Calculated properties

At the DFT-PBEsol level, the band of the umbrella of CH3 bonded to Si (2 modes per cell) at the reacting site after the step SiMe2(NMe2)2 → SiMe2(NMe2)* + NMe2* on clean (-111) facet of m-HfO2 (simulation cell of 1.3 nm²) (remark: not checked against measurements; the product may have lower forms; rough, from few k-points) shows an IIR per cell (in-plane, x + y) of 71 km/mol. At the rev-vdW-DF2 level, the band of the symmetric Si-C stretch of CH3 bonded to Si (one mode per cell) at the reacting site after the step O-H* + SiMe3(NMe2) → O-SiMe3* + HNMe2 on α-cristobalite SiO2(101) with 2.4 OSiMe3 and 2.4 OH per nm² (1.6 nm² cell) (remark: not checked against measurements; one of several forms of this termination; the product may have lower forms; less sure, as it couples to atoms that were held) shows an IIR per cell (E ⊥ surface) of 4.6 km/mol. At the rev-vdW-DF2 level, the band of the rock of CH3 bonded to Si (mixed with the bend of OH bonded to two Al; 4 modes per cell) at the reacting site before the step O-H* + O-SiMe2(NMe2)* → (O)2SiMe2* + HNMe2 (earlier: SiMe2(NMe2)2 binds at O-H and loses NMe2 as HNMe2) on surface-hydroxylated α-Al2O3(0001) with bridge-bonded OH at an areal density of 15.3 nm⁻² (simulation cell of 1.4 nm²) (remark: not checked against measurements) shows an IIR per cell (E ⊥ surface) of 11 km/mol. At the rev-vdW-DF2 level, the band of the umbrella of CH3 bonded to Al (the higher in wavenumber of 2 such; one mode per cell) at the reacting site before the step AlMe2* → AlMe* + Me* (earlier: AlMe3 monomer dissociates at its bond to Me) on bare amorphous-InGaZnO4 surface (simulation cell of 1.2 nm²) (remark: not checked against measurements; one small patch, and a learned potential made the glass) shows an IIR per cell (E ⊥ surface) of 0.0 km/mol. According to rev-vdW-DF2, the band of the antisymmetric C-H stretch of CH3 bonded to N (the lower in wavenumber of 2 such; 5 modes per cell) at the reacting site after the step O-H* + Hf(NMe2)4 → O-Hf(NMe2)3* + HNMe2 on AlN(10-10) passivated with one OH group on every outermost Al and one H atom on every outermost N (simulation cell of 0.9 nm²) (remark: not checked against measurements; the product may have lower forms) has an IIR per cell (E ⊥ surface) of 87 km/mol. According to DFT-PBEsol, the band of the antisymmetric deformation of CH3 bonded to O (4 modes per cell) at the reacting site after the step Si-H* + SiPh(OMe)3 → Si-SiPh(OMe)2* + MeOH on Si(100)-(2×1):H with one H bonded to each Si of every dimer (simulation cell of 1.2 nm²) (remark: not checked against measurements; the product may have lower forms; rough, from few k-points) has an IIR per cell (in-plane, x + y) of 18 km/mol. According to DFT-PBEsol, the band of the antisymmetric Ti-O stretch of OH bonded to three Ti (mixed with the antisymmetric Ti-O stretch of O bonded to Mo and three Ti; 5 modes per cell) at the reacting site after the step O-H* + MoO2Cl2 → O-MoO2Cl* + HCl on TiN(111):O (full layer at next-N sites) with H on 1 in 3 O (simulation cell of 0.9 nm²) (remark: not checked against measurements; an idealized termination; the product may have lower forms; less sure, as it couples to atoms that were held) has an IIR per cell (E ⊥ surface) of 0.1 km/mol. At the r2SCAN+rVV10 level, the band of the symmetric C-H stretch of CH2 bonded to C and N (2 modes per cell) at the reacting site after the step Ge-H* + Hf(NEtMe)4 → Ge-Hf(NEtMe)3* + HNEtMe on Ge(100)-(2×1):H with one H bonded to each Ge of every dimer (simulation cell of 1.3 nm²) (remark: not checked against measurements; the product may have lower forms) shows an IIR per cell (E ⊥ surface) of 8.6 km/mol. According to DFT-PBEsol, the band of the antisymmetric Mo-F stretch of F bonded to Mo (2 modes per cell) at the reacting site after the step N-MoF5* + N2H4 → N-MoF4(NHNH2)* + HF (earlier: MoF6 binds at N-H and loses F as HF; one surface proton had also moved) on β-Si3N4(0001) with 6.0 NH2 and 6.0 NH per nm² (1.5 nm² cell) (remark: not checked against measurements; the product may have lower forms; less sure, as it couples to atoms that were held) has an IIR per cell (E ⊥ surface) of 57 km/mol. According to rev-vdW-DF2, the band of the scissor of NH2 bonded to two Ir (2 modes per cell) at the reacting site after the step N2H4 → NH2* + NH2* (N2H4 dissociates at its N-N bond) on bare Ir(111) surface (simulation cell of 1.0 nm²) (remark: not checked against measurements; the product may have lower forms) has an IIR per cell (E ⊥ surface) of 55 km/mol. According to DFT-PBEsol, the band of the bend of OH bonded to Hf and La (mixed with the bend of OH bonded to three La; one mode per cell) at the reacting site after the step O-H* + O-HfCl3* → (O)2HfCl2* + HCl (earlier: HfCl4 binds at O-H and loses Cl as HCl) on hexagonal La2O3(0001) hydroxylated to 10.0 OH groups per nm² (simulation cell of 1.2 nm²) (remark: not checked against measurements; one of several forms of this termination; the product may have lower forms; rough, from few k-points) has an IIR per cell (in-plane, x + y) of 98 km/mol. At the DFT-PBEsol level, the band of the bend of CH bonded to two C and Mo (mixed with the C-C stretch of CH bonded to two C and Mo; bend of CH bonded to two C and two Mo; the higher in wavenumber of 2 such; one mode per cell) at the reacting site before the step C5H5* → C5H4* + H* (earlier: Cp is adsorbed alone) on bare Mo(110) surface (simulation cell of 1.1 nm²) (remark: not checked against measurements) shows an IIR per cell (E ⊥ surface) of 0.0 km/mol.